Computed values

B on Si's site with added H near the interface of HfO2 on Si(001), 3.1 Å into the Si from interface 1, the upper (001) face of Si against HfO2 by r2SCAN meta-GGA (remark: one site in one model; one charge is only metastable; the passivant doesn't stay bonded at the defect; the same calculation in HSE06 missed its lab check) => transition level above valence band of Si (-1/-2) 1.30 eV
interstitial H near the interface of nitrided SiO2 on Si(110), 5.1 Å into the amorphous SiO2 from interface 2, bonded to 1 O at charge +1, bonded to 1 Si at charge -1 by HISS (remark: one site in one model; a metastable level in HSE06; its depth differs with its charge; the same calculation in HSE06 missed its lab check) => transition level above valence band of Si (0/-1) 0.12 eV
interstitial Si near the interface of Si4O5N2 on Si(001), 1.6 Å into the Si from interface 1, bonded to 1 N + 1 O + 1 Si at charge +2, bonded to 2 Si at charge -1 by r2SCAN meta-GGA (remark: one site in one model; one charge is only metastable; the defect moves or rebonds away from this site; its depth differs with its charge; the same calculation in HSE06 missed its lab check) => transition level above valence band of Si (+2/0) -0.39 eV, transition level above valence band of Si (0/-1) 1.63 eV
interstitial H near the interface of HfSiO4 on Si(001), 0.2 Å into the amorphous HfSiO4 from interface 1, the upper (001) face of Si against HfSiO4, bonded to 1 Hf + 1 Si at charge +1, bonded to 1 Si at charge -1 by TASK (remark: one site in one model; a metastable level in HSE06; its rebonding leaves an atom further out short of a bond; the same calculation in HSE06 missed its lab check) => transition level above valence band of Si (0/-1) 0.19 eV
N_2O≡P in place of N_2O≡Si• near the interface of Si₂N₂O on Si(001), within non-crystalline Si₂N₂O, 3.4 Å from interface no. 2 by r2SCAN meta-GGA (remark: one site in one model; one charge is only metastable; the same calculation in HSE06 missed its lab check) => transition level above valence band of Si (+1/0) -0.76 eV, transition level above valence band of Si (0/-1) 2.02 eV